{"compound": "gaseous WCl4(SH)", "system": "name: tetrachloro(sulfanyl)tungsten", "method": "ωB97M-V//ωB97X-D3(BJ)", "remark": "not checked against measurements", "adiabatic ionisation potential (AIP) for forming the rearranged cation [eV]": 8.22}
{"compound": "gaseous CF3CFCH", "method": "ωB97M-V//ωB97X-D3(BJ)", "remark": "not checked against measurements", "adiabatic ionisation potential (AIP) for forming the rearranged cation [eV]": 7.71}
{"compound": "gaseous CoOF", "system": "name: fluorooxocobalt", "method": "r2SCAN-D4//ωB97X-D3(BJ)", "remark": "not checked against measurements; a ground state's spin is unsure", "ionization energy (adiabatic) [eV]": 11.25}
{"compound": "gaseous Zr(OMe)3(NH3)", "system": "name: amminetrimethoxozirconium", "method": "ωB97M-V//ωB97X-D3(BJ)", "remark": "not checked against measurements", "ionization energy (adiabatic) [eV]": 4.29}
{"compound": "gaseous Fe(C6H6)", "system": "name: (benzene)iron", "method": "ωB97M-V//ωB97X-D3(BJ)", "remark": "not checked against measurements; unsure, as CCSD(T) disagrees; spin-contaminated; a structure keeps a stray imaginary mode", "ionization energy (adiabatic) [eV]": 5.42}
{"compound": "gaseous Ta(vinyl)Cl3", "system": "name: trichloro(vinyl)tantalum", "method": "ωB97M-V//ωB97X-D3(BJ)", "remark": "not checked against measurements", "ionization energy (adiabatic) [eV]": 6.88}
{"compound": "gaseous Se(NH2)(OiPr)", "system": "name: amido(isopropoxo)selenium", "method": "ωB97M-V//ωB97X-D3(BJ)", "remark": "not checked against measurements; the ion is at best metastable", "ionization energy (adiabatic) [eV]": 7.94}
{"compound": "gaseous n-C4F9", "system": "name: nonafluorobutyl radical", "method": "PBE0-D3(BJ)//ωB97X-D3(BJ)", "ionization energy (adiabatic) [eV]": 8.99}
{"compound": "gaseous AlH2(NEtMe)", "system": "name: (ethylmethylamido)dihydridoaluminium", "method": "ωB97M-V//ωB97X-D3(BJ)", "remark": "not checked against measurements", "ionization energy (adiabatic) [eV]": 7.98}
{"compound": "gaseous HO2", "system": "name: hydroperoxyl radical", "method": "CCSD(T)//ωB97X-D3(BJ)", "ionization energy (adiabatic) [eV]": 11.30, "EA_ad [eV]": 1.03}
{"compound": "gaseous SiF2BrI", "system": "name: bromodifluoroiodosilane", "method": "r2SCAN-D4//ωB97X-D3(BJ)", "ionization energy (adiabatic) [eV]": 9.97}
{"compound": "gaseous TiCl3(OtBu)", "system": "name: (tert-butoxo)trichlorotitanium", "method": "B2GP-PLYP-D3(BJ)//ωB97X-D3(BJ)", "remark": "not checked against measurements; the ion is at best metastable", "ionization energy (adiabatic) [eV]": 10.04}